First-principles data

Formula & Space group & Functional & Calculated minimum direct energy gap [eV] \\
\hline
K₂B₄O₅(OH)₄·H₂O & P-1, #2 & HSE & 7.15 \\